Computed values

Calculations on the gas-phase dissociation IrCp(CO)(PH3)⁺ → Ir(CO)(PH3)⁺ + Cp with ωB97M-V//ωB97X-D3(BJ) (remark: not checked against measurements) yield a 0 K dissociation energy of 4.87 eV.
With r²SCAN, we obtain for AsGa in F-43m (under uniaxial compression along [111], all other stress components relaxed) an energy increase ΔE over the unstrained state at 12% compressive strain of 155.6 meV atom⁻¹, an energy increase ΔE over the unstrained state at 14% compressive strain of 211.8 meV atom⁻¹, an energy increase ΔE over the unstrained state at 16% compressive strain of 276.1 meV atom⁻¹ and an energy increase ΔE over the unstrained state at 18% compressive strain of 347.3 meV atom⁻¹.
Calculations on Co on Al's site at the antiphase boundary on (112) in AlRu in Pm-3m (1/2[11-1] shift, after a sideways translation away from the ideal geometry) with r²SCAN (remark: not checked against measurements; this method probably overstates the magnetism) yield a segregation energy at the site closest to the fault plane (negative = bound) of -0.515 eV.
With ωB97M-V//ωB97X-D3(BJ), we obtain for the gas-phase ion-pair formation e⁻ + InMe(iBu) → In(iBu)⁺ + CH3⁻ + e⁻ (remark: not checked against measurements) a thermodynamic energy threshold E_thr at 0 K of 7.95 eV.